{"compound": "F5K2PdRb", "space_group": "P4/mbm", "method": "r2SCAN", "average Rb Bader charge [e]": 0.90, "average K Bader charge [e]": 0.89, "average Pd Bader charge [e]": 1.04, "average F Bader charge [e]": -0.74}
{"compound": "Cr2F11KSr2", "space_group": "I4/mmm", "method": "HSE06", "highest Cr on-site moment magnitude within atom-centered spheres [Bohr magnetons]": 2.39}
{"compound": "Hf2In3Ir2Ti", "space_group": "Amm2", "method": "r2SCAN", "orbital-resolved DOS at EF for Hf 5d (eV⁻¹ per Hf atom)": 0.28, "orbital-resolved DOS at EF for Ti 3d (eV⁻¹ per Ti atom)": 0.52, "orbital-resolved DOS at EF for Ir 5d (eV⁻¹ per Ir atom)": 0.27, "orbital-resolved DOS at EF for In 5s (eV⁻¹ per In atom)": 0.026, "orbital-resolved DOS at EF for In 5p (eV⁻¹ per In atom)": 0.12}
{"compound": "Cr2Li5O12V5", "space_group": "P1", "method": "r2SCAN+U", "calculated bandgap energy [eV]": 0.8}